formula & symmetry & method & remark & formation energy [eV/atom] \\
\hline
Mn3ZnO4 & R-3m & GGA-PBE & doubtful: it includes the strain energy of another functional's geometry & -1.2 \\